DFT results

[LAK on r2SCAN geometries] amorphous form of InGaZnO4, O atom (bonded to 2 In and 2 Ga; 2.96 Å from the defect) at an O vacancy (charge 0; the missing O was bonded to 1 In, 1 Ga and 1 Zn; nearest metals Ga at 1.8 Å, In at 2.1 Å, Zn at 2.4 Å, Ga at 2.8 Å and Ga at 3.2 Å) (remark: such values missed their lab check; a learned potential made the glass; it may ionize in a larger cell): ¹⁷O NMR quadrupolar coupling parameter C_Q = 2.14 MHz
[PBEsol ΔSCF on r2SCAN+rVV10 geometries] CH3-terminated amorphous SiO2 (4.1 Si-CH3 nm⁻²), Al atom (in C2H6Al; bonded to 2 C, and to O of the surface) of reacted AlMe3 (split into C2H6Al (on O) and CH3 (on Si)), coverage 0.69 per nm² (remark: not checked against measurements; one small patch, and a learned potential made the glass; other products may be lower): ΔBE(Al 2p3/2) vs. Al bonded to 3 C in AlMe3(g) = -0.20 eV
[PBEsol on HSE06 geometries] c-silicon, N substitutional neighboring a C substitutional, charge 0, spin 1/2, about C3v symmetry, nucleus: Si with 4 Si at 2.35 to 2.40 Å, 3.74 Å from the atom with the most spin, mean of 6 alike (remark: sensitive to the k-mesh): Voronoi atomic spin population ρ = 0.010 electrons
[transition-state theory with Eckart tunneling on ωB97M-V//ωB97X-D3(BJ)] vapor-phase conversion of RhCl(CO) into Rh(C2H5)ClI(CO) via CH3CH2I oxidative addition (remark: this method missed its lab check on rates; needs a change of spin, so may be far slower; overstated, as the saddle lies below the reactants; may be far slower at low pressure; backside and radical paths weren't searched): log10 of the per-collision reaction probability for the singlet pathway at 100 °C in the high-pressure limit = -3.1, log10 of the per-collision reaction probability for the singlet pathway at 200 °C in the high-pressure limit = -3.6, log10 of the per-collision reaction probability for the singlet pathway at 300 °C in the high-pressure limit = -3.9, log10 of the per-collision reaction probability for the singlet pathway at 400 °C in the high-pressure limit = -4.1
[LAK on r2SCAN geometries] amorphous indium gallium zinc oxide with an atomic ratio of In:Ga:Zn = 1:1:2, Zn atom (bonded to 4 O at 1.92 to 2.15 Å), defect-free, quenched sample 5 (remark: such values missed their lab check; a learned potential made the glass): QCC C_Q for Zn-67 = -23.2 MHz
[r2SCAN] Si2N2O/Si(001) interface, Si dangling bond (backed by three Si, a centre of the Pb family) near the interface, 0.9 Å into the Si from interface 1 (remark: one site in one model; the same calculation in HSE06 failed its lab check): effective correlation energy U_eff at charge state 0 = 0.95 eV
[r2SCAN+rVV10] Sc adsorbed on free-standing single-layer 2H-WS2 (remark: such values missed their lab check): charge-state transition level (0/-) referenced to the VBM = 2.30 eV, charge-state transition level (0/-) under the CBM = -0.32 eV, (0/-1) charge transition level relative to the vacuum level = -3.66 eV
[RPBE//rev-vdW-DF2] surface reaction CH2NHC_ads → CHNHC_ads + H_ads on single-crystal Ru(10-11) (remark: not checked against measurements): reaction energy at infinite separation of the adsorbed species = -0.17 eV